Formula & Symmetry & Method & a [angstrom] & Cell length c [angstrom] & Density ρ [g cm⁻³] & ⟨d$_{NN}$⟩ [angstrom] & Minimum interatomic distance [angstrom] \\
\hline
NiRuSi$_{4}$ & P4/mmm & r²SCAN & 3.832 & 5.666 & 5.432 & 2.352 & 2.337 \\